First-principles data

We ran HSE06 on a complex of Mg incorporated on the Si sublattice and a missing N atom (Mg(Si)–V(N)) in β-Si3N4 (N site surrounded by 3 Si atoms averaging 1.73 Å away, m_tot(q = -1) = 0 μB, m_tot(q = -2) = 1 μB) and found that its ΔQ (-1/-2) is 2.19 amu^½ Å and its largest atomic displacement between the -1 and -2 charge states is 0.25 Å.
We ran PBEsol on the band of the rock of CH3 bonded to C (mixed with the rock of CH2 bonded to C and N; the 3rd highest in wavenumber of 3 such; 2 modes per cell) at the reacting site after the step N-H* + Hf(NEtMe)4 → N-Hf(NEtMe)3* + HNEtMe on AlN(10-10) surface with each top-layer Al capped by one NH2 and each top-layer N by one H (supercell cross-section 0.9 nm²) (remark: the product may have lower forms) and found that its intensity-weighted mean harmonic frequency is 753 cm-1.
When the reactant complex of the gas-phase abstraction TiI4 + SiH3 → TiI3 + SiH3I (doublet) is calculated with PBE0-D3(BJ)//ωB97X-D3(BJ) (remark: not checked against measurements), the enthalpy change from the free reactants at 298 K is -8.8 kJ mol⁻¹.
When [Al(C4H5NO4)(H2O)3]+ in water (octahedral, singlet, ligand bound by 1 amine N and 2 carboxyl O; ligand, in any protonation state: iminodiacetate) is calculated with ωB97M-V/SMD//B3LYP-D4 with no outer waters, the HOMO eigenvalue is -10.416 eV, the energy of the lowest unoccupied molecular orbital (which may be diffuse) is 0.447 eV, the Gibbs energy of solvation in a continuum solvent is -445.8 kJ mol⁻¹ and the μ about the COM is 8.93 D.
We ran LAK on r2SCAN geometries on an In atom (neighbours O at 2.11, 2.12 and 2.19 Å; H at 1.98 Å; nearest metal Zn at 2.99 Å; 1.94 Å from the defect) with the most spin in its sphere at an O vacancy holding one H (charge 0; as H on metal; the missing O was bonded to 2 In and 1 Zn; nearest metals In at 1.9 Å, In at 2.2 Å, Zn at 2.4 Å, Ga at 3.4 Å and Ga at 3.6 Å) in InGaZnO4 (amorphous) (remark: a learned potential made the glass; it may ionize in a larger cell; this form is never the stable one in HSE06) and found that its s-orbital spin population in the atom's PAW sphere is 0.166 electrons, its l = 1 projected spin population in the atom's PAW augmentation sphere is 0.062 electrons and its atomic d spin population ρ_d within the PAW radius is -0.003 electrons.
When the recoil ejection of H from the surface of α-quartz SiO2(10-10) with 7.6 vicinal silanols per nm² (kick along the outward normal to the H atom, which has 1 H-O bond to the surface and is outermost, 1.31 nm² cell at 0 K, one trajectory after a recoil of 7.694 eV) is calculated with r2SCAN molecular dynamics, the normal kinetic energy of the H atom at 1.42 fs is 6.94 eV, the normal kinetic energy of the H atom at 3 fs is 4.49 eV, the normal kinetic energy of the H atom at 4.98 fs is 1.94 eV, the normal kinetic energy of the H atom at 8.35 fs is 0.64 eV and the normal kinetic energy of the H atom at 13.93 fs is 0.29 eV.
When the reaction Mo(CO)6 → MoC6O6* (in which its C bonds to the surface's O) on hydroxylated monoclinic ZrO2 (-111) surface with a bridging OH density of 4.5 nm⁻² (simulation cell cross-section 1.33 nm²) is calculated with r2SCAN+rVV10 (remark: this method missed its lab check on barriers), the E_a from the adsorbed state is 0.81 eV and the transition-state energy relative to the separated reactants is 0.10 eV.
We ran ωB97M-V//ωB97X-D3(BJ) on removal of one neutral oxygen atom from SeOF4⁺ in vacuum to leave SeF4⁺ (remark: not checked against measurements) and found that its reaction energy for dissociation at 0 K is 1.96 eV.
When gaseous AlI2 (name: aluminium diiodide) is calculated with binary-encounter-Bethe (BEB) theory on Hartree-Fock orbitals with an ωB97M-V threshold (remark: not checked against measurements), the total ionisation cross section σ_ion for 50 eV electrons is 13.9 Å², the total ionisation cross section σ_ion for 70 eV electrons is 13.4 Å², the total ionisation cross section σ_ion for 100 eV electrons is 12.1 Å², the total ionisation cross section σ_ion for 200 eV electrons is 8.58 Å², the total ionisation cross section σ_ion for 500 eV electrons is 4.63 Å² and the total ionisation cross section σ_ion for 1000 eV electrons is 2.71 Å².
When gaseous Sc(SH) (name: (sulfanyl)scandium) is calculated with r2SCAN-D4//ωB97X-D3(BJ) (remark: a ground state's spin is unsure), the singlet–triplet electronic energy gap (E_T − E_S) is -0.02 eV.
When Nb incorporated on the Si sublattice (Nb(Si)) in zinc blende GeSi is calculated with r2SCAN with HSE06 band edges (remark: unreliable, as a larger cell changes the relaxation energy greatly), the mean phonon energy ħω for electron capture at q = 0 is 15 meV.
We ran B3LYP-D4/C-PCM with no outer waters on [Ga(C4H3O6)(H2O)3] dissolved in water (octahedral, singlet, ligand bound by 1 alcohol O and 2 carboxyl O, protonated at alcohol O; ligand, in any protonation state: L-tartrate) and found that its internuclear distance between the most positively charged H and the O bonded to it is 0.973 Å, its ZPE is 410.1 kJ mol⁻¹ and its CN of Ga is 6.
When the saddle point for the gas-phase MoO2I2 + HI → MoO(OH)I3 addition (S = 0 pathway) is calculated with ωB97X-D3(BJ), the bond-breaking H···I distance is 1.89 Å, the order of the breaking hydrogen-iodine bond from Mayer analysis is 0.52, the forming Mo–I bond length is 3.21 Å, the Mayer bond order of the forming Mo-I bond is 0.48, the forming H–O bond length is 1.22 Å and the Mayer bond order of the forming H-O bond is 0.41.
We ran r2SCAN on PBEsol geometries on the Ir vacancy at the 1/2⟨110⟩ 60° dislocation in Ir in Fm-3m (Burgers vector 1/2⟨110⟩, line along ⟨110⟩, glide plane (111), one defect per 8.1 Å of line) (remark: this method missed its lab check in other metals) and found that its binding energy to the dislocation (positive = attractive) is 0.96 eV.
We ran optB88-vdW//r2SCAN+rVV10 on the reaction O-H* + MoO2Cl2 → O-MoO2Cl* + HCl at a full inhibitor layer of trimethoxy(propyl)silane (bound by Si(nPr)(OMe)3 + H* → SiC5H13O2* + CH4O; 1.8 per nm²) on O-terminated TiN(111) with 1 ML O on the sites of the next N layer and H on 1/3 of the O atoms (simulation cell cross-section 1.62 nm²) (remark: not checked against measurements; from a constrained structure, not a true saddle; other bonds change too; the products lie above the transition state) and found that its transition-state energy relative to the separated reactants is -0.28 eV and its ΔE_TS = E_TS(with inhibitor) − E_TS(without inhibitor), best site on each surface is 0.08 eV.
We ran r2SCAN with HSE06 band edges on interstitial Cl in hexagonal La2O3 in P-3m1 (in the growth that favours it most, with chemical potentials relative to the elements of -1.87 eV for Cl) (remark: a lower state may be missing; the guest may have taken a host atom's site; not checked against measurements) and found that its energy of formation for net charge +2 with the electron chemical potential at the VBM is 0.30 eV and its energy of formation for net charge 0 with the electron chemical potential at the VBM is 3.57 eV.
When polar o-Hf0.5Zr0.5O2 with 6.25% of the cations replaced by Ca and 3.12% of the O sites left vacant as compensation (ε_biax = +2%, (111) film, one Hf15Zr15Ca2O62 SQS, monodomain, axes: 1 long, 3 along P (P = 0 in fluorite)) is calculated with PBEsol (remark: not checked against measurements), the piezoelectric tensor component e33 is -0.79 C m⁻², the piezoelectric tensor component e31 is -1.15 C m⁻², the piezoelectric tensor component e32 is -1.61 C m⁻², the piezoelectric tensor component e15 is -0.08 C m⁻² and the piezoelectric tensor component e24 is 0.84 C m⁻².
When Co_4 on Si(111):CH3, one CH3 per outermost Si atom (no reaction with the surface) is calculated with r2SCAN+rVV10 (remark: this method missed its lab check; may include a change of the surface itself; an atom lies within the surface; rests on an intact structure that is metastable against reacting with the surface; the flat form isn't level), the energy of the heaped or upright form less the flat-lying form is -0.06 eV.
When gaseous AsH2(NCO) (name: (isocyanato)arsine) is calculated with binary-encounter-Bethe (BEB) theory on Hartree-Fock orbitals with an ωB97M-V threshold (remark: not checked against measurements), the maximum total electron ionization cross section σ_max is 8.24 Å² and the energy of the electron-impact ionisation cross-section maximum is 78 eV.
We ran r2SCAN+rVV10 on tricarbonyl(1,3-cyclohexadiene)ruthenium adsorbed on bare W(110) (0.88 intact molecules per nm²) (remark: at best metastable, as a reacted form is lower in r2SCAN+rVV10) and found that its minimum Ru-W distance between adsorbate Ru and surface W is 2.73 Å, its minimum C-W distance between adsorbate C and surface W is 2.15 Å, its minimum O-W distance between adsorbate O and surface W is 2.13 Å, its largest adsorption-induced change in C-O bond length is 0.221 Å, its largest adsorption-induced change in Ru-C bond length is 0.096 Å and its largest C-C bond length change upon adsorption is -0.013 Å.
When a neutral Rh atom interacting with a neutral Xe atom in vacuum (collision treated classically, repulsive wall only, lowest state found, as a function of relative translational energy) is calculated with scalar-relativistic r2SCAN (remark: not checked against measurements), the σ_MT(E = 100 eV) is 5.40 Å², the σ_MT(E = 300 eV) is 3.54 Å², the σ_MT(E = 1000 eV) is 2.00 Å² and the σ_MT(E = 3000 eV) is 1.08 Å².
We ran LDA on anatase TiO2 co-doped with 4 Al and 4 Sb on Ti sites per 8 formula units (most stable ordering identified (P2/c), optimized at zero stress, undistorted anatase axes labeled so that a ≤ b) (remark: the same calculation in r2SCAN+rVV10 missed its lab check) and found that its frequency of the a-polarised soft phonon is 309 cm-1, its soft TO mode frequency for E ∥ b is 309 cm-1, its soft-mode frequency ω_s in the c direction is 242 cm-1, its Δε_soft/ε_ion along a is 0.19, its fractional soft-mode contribution to ε_ion along b is 0.19 and its soft-mode share of the c-axis lattice permittivity is 0.12.
When bis(cyclopentadienyl)dimethylhafnium adsorbed on a full inhibitor layer of trimethoxy(propyl)silane (bound by Si(nPr)(OMe)3 + H* → SiC5H13O2* + CH4O; 2.5 per nm²) on amorphous HfO2 with 6.7 OH per nm² (1.19 nm² cell) is calculated with transition-state theory on HSE06-D3(BJ)//r2SCAN+rVV10 (remark: not checked against measurements; one patch of a glass that a learned potential made; with estimated vibrations), the E_a(molecular desorption, 250 °C) in the Arrhenius rate law is 0.62 eV, the decadic logarithm of the molecular desorption rate constant in s⁻¹ at 150 °C is 10.4, the decadic logarithm of the molecular desorption rate constant in s⁻¹ at 250 °C is 11.9 and the decadic logarithm of the molecular desorption rate constant in s⁻¹ at 350 °C is 12.8.
We ran a mean-field microkinetic model on r2SCAN+rVV10//rev-vdW-DF2 (worse than guessing on published processes) on thermal atomic layer deposition of Ni2Si by sequential exposure to Ni(PF3)4, Si2Cl6 and H2 on the Ni-terminated (100) surface of δ-Ni2Si (lattice parameters b < a < c) (doses: 10 Pa for 2 s then 100 Pa for 10 s then 100 Pa for 10 s, with 5 s purges) (remark: this model missed its lab check; growth from the precursor alone may be false; unlimited, CVD-like growth from an endless supply of gas, off the film's composition, with solid Ni12P5 favoured; not yet steady) and found that its net Ni growth per cycle at 100 °C is 0.37 atoms/nm² and its net Si growth per cycle at 100 °C is 0.024 atoms/nm².